Simulation summary

Formula  Case  Functional  Remark  Vertical emission energy if radiative (electron capture at charge +1) [eV]  Vertical photoionization energy (electron release from charge 0) [eV]  Vertical emission energy if radiative (hole capture at charge 0) [eV]  Vertical photoionization energy (hole release from charge +1) [eV]
c-silicon  Sn–Au defect pair (Sn_{Si}–Au_{Si}), net spin 2 μB at charge +1 and 1 μB at charge 0  DFT (r2SCAN)  the spin is unsure; a lower electronic state was found; such energies were too low in their lab check  0.50  0.71  0.06  0.27